First-principles data

HSE06 hybrid DFT run on YPd2O4 [I41/a], r2SCAN structure finished: mean Fermi velocity = 6.37 ×10⁵ m/s
LAK run on lanthanum tritelluride [Cmcm], r2SCAN structure, axes a < c < b (remark: without dispersion, so weakly bound layers or chains may lie too far apart) finished: mean Fermi velocity = 15.3 ×10⁵ m/s
LAK run on Pd3TlH [Pm-3m], r2SCAN structure finished: mean Fermi velocity = 7.62 ×10⁵ m/s
LAK run on PbPt2O4 [P-1], r2SCAN structure, axes a < b < c finished: mean Fermi velocity = 4.31 ×10⁵ m/s
HSE06 hybrid DFT run on HfRuSi [P-62m], r2SCAN structure finished: mean Fermi velocity = 6.47 ×10⁵ m/s
LAK run on Y5Si3C [P63/mcm], r2SCAN structure finished: mean Fermi velocity = 2.40 ×10⁵ m/s
LAK run on Pt3Ge [I4/mcm], r2SCAN structure (remark: the lattice has imaginary phonons at 295 K in one or more functionals) finished: mean Fermi velocity = 4.00 ×10⁵ m/s
HSE06 hybrid DFT run on LiAuSn [P63/mmc], r2SCAN structure finished: mean Fermi velocity = 12.5 ×10⁵ m/s